DFT results

- hexagonal YPd2Zn3 (P6/mmm): PBEsol (remark: without LO-TO splitting) highest-frequency Γ mode without LO–TO splitting 259 cm-1
- rhombohedral BeCu4S5 (R3m): r²SCAN average volume per atom 16.7 Å³/atom
- Hg2ZnTe3 (Immm): OFR2 (remark: doubtful: it includes the strain energy of another functional's geometry) ΔHf -0.10 eV atom⁻¹
- tetragonal Mn3Fe3Co2Ni2 (P4mm): PBEsol (remark: doubtful) density of states within about 0.2 eV of the Fermi energy 1.330 states/eV per atom, spin polarization around the Fermi energy 22.11 %, largest local spin magnetic moment μ_spin 2.264 μB
- tetragonal ScMn2Ga5 (I4/mmm), collinear AFM, moments changing sign from one (101) plane to the next: PBEsol density ρ 7.029 g/cm^3, mean nearest-neighbor separation 2.585 Å
- Zn2SnSiP4 (I-4): HSE06 average volume per atom 20.9 Å³/atom
- tetragonal RbMnBi (P4/nmm): rev-vdW-DF2+SOC theoretical minimum direct energy gap 0.326 eV
- rhombohedral Cu2NiMoO6 (R3), using the Mn2NiMoO6 cell parameters: EV93 density of states within about 0.2 eV of the Fermi energy 0.732 states/eV per atom, spin polarization around the Fermi energy 9.43 %, largest local spin magnetic moment μ_spin 1.411 μB
- cubic PdIn2 (Fm-3m): HSE06 density of states within about 0.2 eV of the Fermi energy 0.328 states/eV per atom, mean magnitude of the group velocity on the Fermi surface 13.57 10⁵ m/s, shear modulus (VRH average) 26.75 GPa, E_Hill 72.68 GPa, C11 119.8 GPa, C12 68.59 GPa
- C12H10Cl2HgN2O4 (P-1), at 1 GPa: HSE12 (remark: doubtful) orientationally averaged effective hole mass (harmonic average) 1.716 m0
- L10 iron platinum, shear strain of +4.5% between the [110] and [001] directions: PET-OMat-S (machine-learned potential) energy relative to the unstrained structure 9.438 meV atom⁻¹, stress in shear 4.797 GPa
- Ti4RuAu (P4/mmm): r²SCAN ΔHf -0.48 eV atom⁻¹
- rhombohedral GaIn3AlN5 (R3m), uniaxially strained by -2.25% along [11-20]: PBEsol theoretical band gap 0.00 eV
- orthorhombic rubidium ferrate(VI) (Cmcm), collinear AFM, moments changing sign from one (001) plane to the next: AM05 average volume per atom 19.7 Å³/atom
- RbKHgTe (F-43m): PBEsol average volume per atom 35.9 Å³/atom
- tetragonal CaNiO2 (P4/mmm), under 12 GPa: r²SCAN mean magnitude of the group velocity on the Fermi surface 2.234 10⁵ m/s, largest local spin magnetic moment μ_spin 0.153 μB